Simulation summary

- HgBa2Ca2Cu3O8 (space group P4/mmm), +1.6% uniaxial strain along [100]: PBEsol (remark: doubtful) density of states within about 0.4 eV of the Fermi level 0.152 states/eV per atom